Within MGGAC, ordered Hf0.5Ti0.5Br3 (P-31m, no. 162) is found to have a density of states within about 0.2 eV of the Fermi level of 0.649 states/eV per atom and a spin polarisation near the Fermi level of 84.61 %.
ordered Cs0.75Rb0.25I (Im-3m, no. 229) was studied in GGA-PBEsol, where its lowest optical phonon at the zone centre (negative if imaginary) equals 24.98 cm⁻¹, its mean electronic relative permittivity equals 3.459, its long-wavelength refractive index (mean over directions) equals 1.860 and its birefringence (extraordinary less ordinary index) equals 0.000.